r2SCAN run on amorphous oxide with a metal composition of In:Ga:Zn = 5:1:3, Zn atom (bonded to 4 O; 3.11 Å from the defect) at interstitial H (charge -1; as a hydroxyl; nearest metals Zn at 2.5 Å, Zn at 2.8 Å, In at 2.8 Å, In at 2.8 Å and Zn at 2.8 Å) (remark: not checked against measurements; a learned potential made the glass; it may ionize in a larger cell; metals trap two of the electrons, and in HSE06 such forms are almost never as stable as charge +1; includes a lasting rearrangement of the glass; without the cell's charged background, about 0.2 eV higher per unit of positive charge; with the core hole its sign may differ) finished: initial-state contribution to the Zn 1s binding energy shift from the average over Zn atoms in the defect-free film = 0.06 eV, ΔEB(Zn 1s, initial state) with respect to the same site in the defect-free cell = 0.37 eV